First-principles data

When a zero-bias MIM junction of FE Hf0.5Zr0.5O2(001) (Pca2_1) with Mo(110) on both sides (8 cation planes thick, ordered alloy, bcc Mo strained to fit the film, abrupt single-domain model, polarization counted from cubic fluorite, with Y in place of all the outermost cations and 1/2 O removed for each outermost cation at its top interface) is calculated with PBEsol on r2SCAN+rVV10 geometries (remark: not checked against measurements), the ΦBn(P↑) − ΦBn(P↓), averaged over both interfaces is -0.92 eV and the Eup − E_down per unit area is -0.69 J/m2.

We ran LDA on r2SCAN+rVV10 geometries on a shorted capacitor of polar (Pca21) Hf0.5Zr0.5O2 (111) between Ru(0001) electrodes (6 cation planes thick, ordered alloy, hcp Ru strained to fit the film, abrupt single-domain model, polarization counted from cubic fluorite, with Nb in place of all the outermost cations and 1/2 O added for each outermost cation at its top interface) (remark: not checked against measurements) and found that its ΦBn(P↑) − ΦBn(P↓), averaged over both interfaces is 0.09 eV and its Eup − E_down per unit area is -0.67 J/m2.

When a shorted capacitor of tetragonal (P4mm) PbTiO3 (001) between RuO2-ended SrRuO3(001) electrodes (17 cation planes thick, ending in PbO, cubic perovskite SrRuO3 strained to fit the film, abrupt single-domain model, with Sr in place of all the outermost cations at its top interface) is calculated with PBEsol on r2SCAN+rVV10 geometries (remark: not checked against measurements; carriers spilled into the film in r2SCAN+rVV10, so barriers and fields reflect a pinned band edge, not the interface; sensitive to spin; a band edge is near the Fermi level in r2SCAN+rVV10, so carriers may spill into the film), the ΦBn(P↑) − ΦBn(P↓), averaged over both interfaces is -0.36 eV.

We ran r2SCAN+rVV10 on a shorted capacitor of tetragonal (P4mm) PbTiO3 (001) between Pt(001) electrodes (17 cation planes thick, ending in PbO, fcc Pt strained to fit the film, single domain, with Ba in place of all the outermost cations at its top interface) (remark: not checked against measurements; carriers spilled into the film in r2SCAN+rVV10, so barriers and fields reflect a pinned band edge, not the interface; an interface reacted) and found that its ΦBn(P↑) − ΦBn(P↓), averaged over both interfaces is -0.70 eV and its top-electrode voltage needed to cancel the built-in energy bias between the two polarities, to first order is -0.03 V.

We ran PBEsol on r2SCAN+rVV10 geometries on a shorted capacitor of polar (Pca21) Hf0.5Zr0.5O2 (001) between W(110) electrodes (8 cation planes thick, ordered alloy, bcc W strained to fit the film, abrupt single-domain model, polarization counted from cubic fluorite, with 1/2 F added for each outermost cation at its top interface) (remark: not checked against measurements) and found that its ΦBn(P↑) − ΦBn(P↓), averaged over both interfaces is 0.15 eV and its Eup − E_down per unit area is -0.17 J/m2.

When a w-Al0.67Sc0.33N(0001) capacitor (Al(111) electrodes, shorted, V = 0) (8 cation planes thick, ordered alloy with zigzag chains of the rarer cation, fcc Al strained to fit the film, abrupt single-domain model, with 2/3 N added for each outermost cation at its top interface) is calculated with TASK on r2SCAN+rVV10 geometries (remark: not checked against measurements; an electrode reconstructed), the ΦBn(P↑) − ΦBn(P↓), averaged over both interfaces is -0.11 eV.

When a shorted FeCAP made of (001)-oriented Pca21 Hf0.5Zr0.5O2 and (111)-oriented, titanium-terminated TiN electrodes (8 cation planes thick, ordered alloy, rock-salt TiN strained to fit the film, abrupt single-domain model, polarization counted from cubic fluorite, with 1/2 F added for each outermost cation at its top interface) is calculated with PBEsol on r2SCAN+rVV10 geometries (remark: not checked against measurements; sensitive to spin), the ΦBn(P↑) − ΦBn(P↓), averaged over both interfaces is 0.24 eV.

When a shorted capacitor of tetragonal (P4mm) BaTiO3 (001) between TiC(001) electrodes (16 cation planes thick, ending in TiO2 below and BaO above, rock-salt TiC strained to fit the film, abrupt single-domain model) is calculated with TASK on r2SCAN+rVV10 geometries (remark: not checked against measurements; the electrode is strained by up to 8.2%; sensitive to the k-mesh; carriers spilled into the film in r2SCAN+rVV10, so barriers and fields reflect a pinned band edge, not the interface), the ΦBn(P↑) − ΦBn(P↓), averaged over both interfaces is 0.77 eV.

When a shorted capacitor of wurtzite Al0.67Sc0.33N (0001) between Pt(111) electrodes (8 cation planes thick, ordered alloy with zigzag chains of the rarer cation, fcc Pt strained to fit the film, abrupt single-domain model, with 1/3 N added for each outermost cation at its top interface) is calculated with LDA on r2SCAN+rVV10 geometries (remark: not checked against measurements), the ΦBn(P↑) − ΦBn(P↓), averaged over both interfaces is -0.17 eV and the Eup − E_down per unit area is -0.26 J/m2.